Calculated properties

Task: estimate the r2SCAN result for Ge2Si2C in #160 (+2.4% biaxial strain in the (0001) plane) (remark: without LO-TO splitting).
Answer: highest zone-center phonon 788 cm-1